Computed values

DFT (r2SCAN) predicts that K2BaSiO4 in Pmn21 has a calculated electronic band gap of 4.42 eV.
hybrid DFT (HSE06) gives tetragonal TiCaN$_{2}$ in P4/nmm, #129 a calculated electronic band gap of 1.94 eV.
hybrid DFT (HSE06) gives Tl3SbTeSe2 in P212121 a calculated electronic band gap of 1.33 eV.
HSEsol predicts that tetragonal AlNaTe$_{2}$ in I$\bar{4}$2d, #122 has a calculated electronic band gap of 3.12 eV.
an optimally tuned hybrid gives orthorhombic SiBPO$_{6}$ in P2$_{1}$2$_{1}$2$_{1}$, #19 a calculated electronic band gap of 10.61 eV.
hybrid DFT (HSE06) predicts that KF3 in I41/amd has a calculated electronic band gap of 4.47 eV.
hybrid DFT (HSE06) predicts that Ca2Ge3O8 in R-3m has a calculated electronic band gap of 4.58 eV.
DFT (r2SCAN) predicts that rhombohedral VMnF$_{6}$ in R$\bar{3}$, #148 has a calculated electronic band gap of 0.48 eV.
r²SCAN+U predicts that triclinic Ni$_{8}$Cs$_{9}$O$_{17}$ in P1, #1 has a calculated electronic band gap of 0.90 eV.
DD-r²SCANH with spin-orbit coupling predicts that rhombohedral RbCs$_{4}$Br$_{5}$ in R$\bar{3}$m, #166 has a calculated electronic band gap of 7.25 eV.
In the lab, NbNaO3 (Pbcm) shows a band gap of 3.48 eV. DFT (r2SCAN) gives ilmenite-type NbNaO$_{3}$ a calculated electronic band gap of 4.57 eV.
DFT (r2SCAN) predicts that orthorhombic Nb$_{3}$Sr$_{2}$KO$_{10}$ in Amm2, #38 has a calculated electronic band gap of 1.94 eV.